Simulation summary

1. sapphire (Al2O3), H(i)-La(Al) pair, charge -1, atom: Al with 6 O at 1.74 to 2.14 Å, 3.4 Å from the defect: r²SCAN ground-state q_Bader(Al) 2.50 e, Bader charge difference Δq of Al (defective minus pristine crystal) -0.01 e